## ZrO₂ containing an isolated titanium atom at chemical potential Δμ(O) = −3 eV
VASP (HSE06 single points, Freysoldt) results
optical depth of the first trapped electron: 2.18 eV
Eb: 0.000 eV

## three-coordinate oxygen vacancy neighboring titanium and magnesium in the polar HfO₂ polymorph at a relative chemical potential Δμ(O) of −4.5 eV
VASP (HSE06 single points, Freysoldt) results
optical depth of the first trapped electron: 3.62 eV
Eb: 1.94 eV